We ran rev-vdW-DF2 on the TS geometry for migration of atomic carbon into the NiSi(111) surface terminated by both Ni and Si (axes b < a < c, 1.3 C atoms/nm², between its most stable site on the surface and that up to 2.15 Å deep) (remark: the saddle leads to a state with a displaced host atom) and found that its frequency ν of the softer of the two C vibrations perpendicular to the diffusion path, host held fixed is 369 cm-1 and its frozen-host vibration frequency of the carbon atom for the harder of its two modes transverse to the path is 645 cm-1. We ran rev-vdW-DF2//r2SCAN+rVV10 on the etch step (*O)SiF3 + CH2F2(g) → *OCH2F + SiF4(g) (CH2F2 breaking the last Si-O back bond; once the site has reacted with 2 HF) on hydroxylated α-cristobalite SiO₂(101) (4.9 OH/nm², single silanols) (1.63 nm² supercell) (remark: r2SCAN+rVV10 missed its lab check on barriers) and found that its intrinsic activation barrier (referenced to the adsorbed reactants) is 2.41 eV, its transition-state energy relative to the separated reactants is 2.05 eV and its ΔE‡_rev (adsorbed products → TS) is 2.51 eV. When a Zn atom (neighbours O at 1.91, 2.05, 2.05 and 2.07 Å; nearest metal Ga at 2.68 Å; 2.16 Å from the defect) at an O vacancy (charge +2; the missing O was bonded to 4 Zn; nearest metals Zn at 2.0 Å, Zn at 2.1 Å, Zn at 2.2 Å, Zn at 2.8 Å and Zn at 3.3 Å) in amorphous In-Ga-Zn oxide (In:Ga:Zn = 1:1:4) is calculated with LAK ΔSCF on r2SCAN geometries (remark: not checked against measurements; a learned potential made the glass; without the cell's charged background, about 0.2 eV higher per unit of positive charge), the ΔBE(Zn 2p) relative to the Zn mean in the defect-free film is 0.47 eV. When the surface dissociation step Al(C₂H₅)₃Cl* + * → Al(C₂H₅)₃* + Cl* on Al/Rh-terminated RhAl(110) is calculated with optB88-vdW//rev-vdW-DF2 (remark: this method puts whole depositions too far uphill), the reaction energy with each species adsorbed separately is -0.49 eV. We ran transition-state theory on r2SCAN+rVV10 on MoCl5 adsorbed on a full inhibitor layer of butanethiol (bound by BuSH + OH* → C4H9S* + H2O; 4.1 per nm²) on amorphous WO3 with 4.1 OH per nm² (a model of tungsten's native oxide) (1.46 nm² cell, gas at 10 Pa) (remark: not checked against measurements; one patch of a glass that a learned potential made; with estimated vibrations) and found that its base-10 logarithm of the equilibrium fractional coverage of the intact adsorbate at 400 °C, without reactions is -8.5. When an O atom (bonded to 1 In and 3 Zn; 2.74 Å from the defect) at interstitial H (charge -1; as H on metal; nearest metals Zn at 1.8 Å, In at 1.9 Å, Zn at 2.0 Å, Zn at 3.0 Å and In at 3.1 Å) in a-InZnO (In:Zn = 1:1) is calculated with HSE06 on r2SCAN geometries (remark: such values missed their lab check; a learned potential made the glass; it may ionize in a larger cell; usually not the lowest form at this charge; the sign means little, as η is near 1), the ¹⁷O QCC (C_Q) is 2.47 MHz. When the surface step CH₃CH* + O* → CH₃C* + OH* on the (321) face of molybdenum is calculated with harmonic transition-state theory on rev-vdW-DF2 (remark: this method missed its lab check on barriers), the log10 of the forward rate constant in s⁻¹ at 200 °C, per site at unit coverages is 3.6, the log10 of the forward rate constant in s⁻¹ at 300 °C, per site at unit coverages is 5.2, the log10 of the forward rate constant in s⁻¹ at 400 °C, per site at unit coverages is 6.3 and the lg(k_rev/s⁻¹) at 300 °C, site-normalised, unit coverages is 5.0. When single Bi atom on freestanding graphene containing a V6 pore (one missing hexagon) is calculated with RPBE on r2SCAN+rVV10 geometries (remark: not checked against measurements; the top is a crossing of two electronic states; assumes that the spin changes freely; leaving the opening costs more), the out-of-plane migration barrier through the layer from the landing site is 0.52 eV. We ran LAK on r2SCAN geometries on an O atom (bonded to 3 In and 1 Zn; 3.17 Å from the defect) at interstitial H (charge +1; as a hydroxyl; nearest metals Ga at 2.5 Å, Ga at 2.6 Å, Ga at 2.7 Å, In at 2.8 Å and Zn at 2.8 Å) in InGaZnO₄ quenched into the amorphous state at 270 K ps⁻¹ (remark: such values missed their lab check; a learned potential made the glass) and found that its ¹⁷O QCC (C_Q) is -3.27 MHz. When the reaction Al(N(CH3)2)2* → Al(N(CH3)2)* + N(CH3)2* on Al-terminated Al3Ti(110) is calculated with harmonic transition-state theory on optB88-vdW//rev-vdW-DF2 (remark: the same calculation in rev-vdW-DF2 missed its lab check on barriers), the decadic logarithm of the forward rate coefficient in s⁻¹ at 200 °C is 1.7, the decadic logarithm of the forward rate coefficient in s⁻¹ at 300 °C is 3.8, the decadic logarithm of the forward rate coefficient in s⁻¹ at 400 °C is 5.3 and the lg(k_rev/s⁻¹) at 300 °C, site-normalised, unit coverages is 9.1. When an isolated P⁰–Cs⁰ atom pair (most stable electronic state found, E = 0 for the dissociated atoms) is calculated with scalar-relativistic MP2 (remark: not checked against measurements), the pair interaction energy at an interatomic distance of 0.45 Å is 1994.2 eV, the pair interaction energy at an interatomic distance of 0.5 Å is 1499.1 eV, the pair interaction energy at an interatomic distance of 0.6 Å is 896.4 eV, the pair interaction energy at an interatomic distance of 0.7 Å is 544.5 eV, the pair interaction energy at an interatomic distance of 0.8 Å is 346.9 eV and the pair interaction energy at an interatomic distance of 0.9 Å is 233.6 eV. We ran TASK on r2SCAN+rVV10 geometries on a parallel-plate capacitor of wurtzite-type Al₀.₆₇Sc₀.₃₃N(0001) with both Al(111) plates grounded (8 cation planes thick, ordered alloy with zigzag chains of the rarer cation, fcc Al strained to fit the film, abrupt single-domain model, with 1/3 N removed and 1/3 O added for each outermost cation at its top interface, at the bottom electrode) (remark: the same calculation in r2SCAN+rVV10 missed its lab check; an electrode reconstructed; includes any change in the interface's bonding) and found that its ΔφBn on switching P from pointing toward the electrode to pointing away from it is -0.25 eV. When Cu in an interstitial site at the intrinsic (111) stacking fault in aluminum phosphide in F4̄3m (q = +1, with respect to the lowest-energy bulk site on the polar fault's low-energy side) is calculated with PBEsol on rescaled r2SCAN geometries (VASP) (remark: not checked against measurements; uncertain by about 0.005 eV from the potential step across the fault), the E_site (2.7 Å from the fault midplane toward the cation face, neighbors: 3 P) is 0.254 eV and the E_site (5.2 Å from the fault midplane toward the cation face, neighbors: 4 P) is -0.002 eV. When the Ta(OH)⁻ + Cl dissociation channel of electron attachment to an isolated TaCl(OH) molecule is calculated with CCSD(T)//ωB97X-D3(BJ) (remark: not checked against measurements; a ground state's spin is unsure), the 0 K thermochemical limit for the reaction is 4.57 eV. When the aqueous conversion of [B(C4H4O6)(OH)2]⁻ (tetrahedral, singlet, ligand bound by 1 alcohol O and 1 carboxyl O, protonated at alcohol O and carboxyl O) to [B(C4H3O6)(OH)(H2O)]⁻ (tetrahedral, singlet, ligand bound by 1 alcohol O and 1 carboxyl O, protonated at alcohol O) (balanced by liquid water; ligand, in any protonation state: L-tartrate) is calculated with ωB97M-V/SMD//B3LYP-D4 with no outer waters (remark: not checked against measurements), the standard-state Gibbs free energy change (25 °C) is 9.7 kJ/mol. We ran PBEsol on rescaled r2SCAN geometries on a free-standing (111) nanofilm (thickness 1.84 nm) of cobalt disilicide in Fm3̄m (18 atomic layers, Si termination top and bottom, bulk-truncated d12(Si–Co) = 0.77 Å, ordered O adatoms (8.2 nm⁻²) on the top face only) and found that its N(EF) per atom of the conductor is 0.442 states/(eV atom).